Task: estimate the LDA result for Ga3Al2NSb4 (R3m).
Answer: density of states within about 0.2 eV of the Fermi energy 0.141 states/eV per atom

Task: estimate the EV93 result for Sr2Zr3O8 (#12).
Answer: m_e* 1.35 m_e

Q: What does GFN1-xTB (tight binding) give for osbornite (titanium nitride) (+1% equibiaxial strain in (111))?
A: The softest optical mode frequency at q = 0 (negative if unstable) is 275.6 cm-1.

Task: estimate the PET-OMat-S (machine-learned potential) result for HfPt2Ag (#123).
Answer: elastic modulus C44 65.82 GPa and ν_H 0.345

Q: What does rVV10 give for hafnium triselenide (#11) (under uniaxial strain of -0.75% in the [010] direction)?
A: The strain energy per atom is 0.540 meV/atom and the uniaxial normal stress (compression negative) is -0.877 GPa.

Task: estimate the PBE0 result for Cd3HgSSeTe2 (#8) (remark: doubtful: it includes the strain energy of another functional's geometry).
Answer: excess enthalpy over a mechanical mixture of P-42m Cd4SSeTe2 and P-42m Hg4SSeTe2 2.172 meV/atom

Q: What does r²SCAN give for W2O2IBr3 (#1)?
A: The density of states within about 0.2 eV of the Fermi energy is 0.269 states/eV per atom.

Task: estimate the PBEsol result for MnSi (Pm-3m).
Answer: calculated electronic band gap 0.0 eV
Measurements on MnSi (P213) find a band gap of 0 eV (a metal, no gap).

Q: What does PBEsol give for WPtRh (#129) (same cell size and shape as WPtCu)?
A: The softest optical mode frequency at q = 0 (negative if unstable) is 58.87 cm-1.

Task: estimate the r²SCAN result for Y2PtAg (#225) (remark: doubtful: two programs disagree under PBEsol).
Answer: e-ph coupling constant 0.439

Q: What does PBEsol+DMFT give for MnCo3 (#166) (same cell size and shape as RuCo3)?
A: The calculated electronic band gap is 0.0 eV.

Q: What does PBEsol give for TiZrCrMo3 (R3m)?
A: The atomic volume is 16 Å³/atom.

Q: What does PET-OMat-S (machine-learned potential) give for TiIrGe (#187) (under uniaxial strain of -1.5% in the [0001] direction) (remark: without LO-TO splitting)?
A: The highest optical phonon frequency at Γ is 255 cm-1.

Q: What does HSE06 give for W2GaP (#99)?
A: The K_0 is 186 GPa.

Q: What does HSE06 give for Sn2Cd4SeTe5 (P3m1) (on the lattice of Sn2Ge4SeTe5)?
A: The calculated electronic band gap is 0.0 eV.

Task: estimate the LDA result for Ba3P2O2Se6 (#164).
Answer: formation energy from the elements -1.6 eV per atom